Computed values

At the GGA-PBEsol level, ordered Ba<sub>0.25</sub>Sr<sub>0.75</sub>F<sub>2</sub> in R-3m shows a lattice parameter a of 4.148 Å and a unit-cell parameter c of 40.60 Å.
According to MACE-MPA-0 (machine-learned potential), a neutral antimony self-interstitial in HgGeSb<sub>2</sub>Te<sub>5</sub> in P3m1 (36-atom cell, from the pure elements) (remark: doubtful: it includes the strain energy of another functional's geometry) has a formation energy E<sub>f</sub> of 1.71 eV.
At the GGA-PBE level, a niobium dopant on a zirconium site (site 1 of 2) in ordered Hf<sub>0.25</sub>Zr<sub>0.5</sub>Ti<sub>0.25</sub>Si in Pm (25% Nb) shows a DOS near E<sub>F</sub> (about ±0.4 eV) of 0.377 states/eV per atom.
At the revTPSS level, an oxygen dopant on a carbon site (next to 6 Zr) in Zr<sub>3</sub>TaAl<sub>2</sub>C<sub>2</sub> in P3m1 (1 in 8) shows a DOS near E<sub>F</sub> (about ±0.4 eV) of 0.357 states/eV per atom.